Calculated properties

1. CrTi4Se8 in R-3m: r2SCAN mean Bader charge on chromium atoms 1.16 e, mean Bader charge on titanium atoms 1.67 e, mean Bader charge on selenium atoms -0.98 e
2. Mg3Au2In in Pmc21: r2SCAN mean Bader charge on magnesium atoms 1.55 e, mean Bader charge on gold atoms -2.40 e, mean Bader charge on indium atoms 0.16 e
3. Ag4HfF10 in I4/m: r2SCAN mean Bader charge on silver atoms 1.09 e, mean Bader charge on hafnium atoms 2.94 e, mean Bader charge on fluorine atoms -0.73 e
4. CdPdCl4 in P21/c: r2SCAN+rVV10 mean Bader charge on cadmium atoms 1.21 e, mean Bader charge on palladium atoms 0.70 e, mean Bader charge on chlorine atoms -0.48 e
5. C11H13NO in P21: r2SCAN+rVV10 mean Bader charge on carbon atoms 0.14 e, mean Bader charge on hydrogen atoms 0.07 e, mean Bader charge on oxygen atoms -1.17 e, mean Bader charge on nitrogen atoms -1.34 e
6. KHgF3 in Pm-3m: r2SCAN mean Bader charge on potassium atoms 0.93 e, mean Bader charge on mercury atoms 1.32 e, mean Bader charge on fluorine atoms -0.75 e
7. ScCu2Zn in Fm-3m: r2SCAN mean Bader charge on scandium atoms 1.53 e, mean Bader charge on copper atoms -0.67 e, mean Bader charge on zinc atoms -0.18 e
8. CuAl in P21/m: r2SCAN mean Bader charge on copper atoms -1.40 e, mean Bader charge on aluminum atoms 1.40 e
9. Sr4AuSb2 in R-3m: r2SCAN+rVV10 mean Bader charge on strontium atoms 1.34 e, mean Bader charge on gold atoms -1.26 e, mean Bader charge on antimony atoms -2.05 e
10. Li10N3At in P-6m2: r2SCAN mean Bader charge on lithium atoms 0.86 e, mean Bader charge on nitrogen atoms -2.51 e, mean Bader charge on astatine atoms -1.03 e
11. K2CdTe2 in Ibam: r2SCAN+rVV10 mean Bader charge on potassium atoms 0.80 e, mean Bader charge on cadmium atoms 0.51 e, mean Bader charge on tellurium atoms -1.06 e
12. La2Pt3Ga2 in Cmcm: r2SCAN mean Bader charge on lanthanum atoms 1.61 e, mean Bader charge on platinum atoms -1.32 e, mean Bader charge on gallium atoms 0.36 e
13. layered double perovskite La2CuSnO6: r2SCAN+U mean Bader charge on lanthanum atoms 2.16 e, mean Bader charge on copper atoms 1.15 e, mean Bader charge on tin atoms 2.55 e, mean Bader charge on oxygen atoms -1.34 e
14. Li3Mg4Cu in P4/mmm: r2SCAN mean Bader charge on lithium atoms 0.83 e, mean Bader charge on magnesium atoms 0.00 e, mean Bader charge on copper atoms -2.50 e
15. ZrFeAs2 in P4/nmm: r2SCAN mean Bader charge on zirconium atoms 1.65 e, mean Bader charge on iron atoms 0.30 e, mean Bader charge on arsenic atoms -0.98 e
16. Ba3Au3Ga2 in Cmcm: r2SCAN mean Bader charge on barium atoms 1.22 e, mean Bader charge on gold atoms -1.22 e, mean Bader charge on gallium atoms 0.01 e